Simulation summary

β-Si3N4(10-10) with 4.5 NH2 and 4.5 NH per nm², etch step (*N)3SiF + HF(g) + H2O(g) → (*N)2SiF2 + *NH + H2O(g) (HF breaking the Si-N back bond, with H2O as the proton's relay), 1.32 nm² cell | r²SCAN+rVV10 | change in outward dipole moment per cell after the reaction step and removal of any gaseous product, relative to the surface before the step 0.01 e Å